formula; space group; case; method; remark; result
thermal ALD of CuAl2 on Al-terminated θ-CuAl2(001) from Cu(P(CH3)3)Cp, then Al(N(CH3)2)3, then H2; -; doses: 10 Pa for 2 s then 100 Pa for 10 s then 100 Pa for 10 s, with 5 s purges; a mean-field microkinetic model on optB88-vdW//rev-vdW-DF2 (worse than guessing on published processes); "this model missed its lab check; the precursor already loosens a ligand as it lands; the model has no sink for the precursor's carbon, so any that stays limits growth; saturation is unsure, as dense layers rebuild the surface; self-limited growth, off the film's composition, with solid C favoured; the amount may depend on the film's assumed reach"; "net Al deposition per ALD cycle at 200 °C 2.2 atoms/nm²; net Cu deposition per ALD cycle at 200 °C 4.3 atoms/nm²"
reaction SiH3Cl* → SiH3* + Cl* on Si-terminated NiSi2(111) precovered with 1.7 PF3 per nm²; -; lateral cell area: 1.15 nm²; optB88-vdW//rev-vdW-DF2; "the same calculation in rev-vdW-DF2 missed its lab check on clean surfaces' barriers; an adsorbed state may be short-lived; only an estimate, as no saddle converged"; activation barrier for the back reaction starting from separately adsorbed products 1.54 eV
one Nb atom on a free-standing 1H-MoSe2 sheet with a MoSe3 vacancy complex cut from the top side, three Se neighbours of the missing Mo being absent; -; transition state for permeation through the layer; r2SCAN+rVV10; -; sheet deformation energy 1.30 eV
GaSb; No. 216; primary knock-on antimony atom, PKA bonded to 4 Ga, 144-atom supercell, T = 0 K, recoil about 3° off [111] and 68° from the direction to a bonded neighbor, impact parameter 2.3 Å with the Ga atom 4.5 Å ahead, single trajectory at a PKA energy of 11.9 eV; r2SCAN molecular dynamics; -; recoil atom kinetic energy after 865.92 fs 0.01 eV